Q: What does DFT (PBEsol) give for TaP (space group P-62m)?
A: The density of states within about 0.2 eV of the Fermi level is 0.351 states/eV per atom.

Q: What does DFT (PBE) give for MnSiSb2 (space group P3m1) (+3% biaxial strain in the (0001) plane)?
A: The density of states within about 0.2 eV of the Fermi level is 0.492 states/eV per atom, the mean Fermi velocity is 4.181 10⁵ m/s, the spin polarisation near the Fermi level is -32.70 % and the largest spin moment on one atom is 3.385 μB.